First-principles data

cubic nickel monoaluminide (#198) by PBEsol+DMFT => max. long-lived d moment (PM state) 0.035 μB, maximum instantaneous local moment of a d shell 0.948 μB, QP mass enhancement 1.157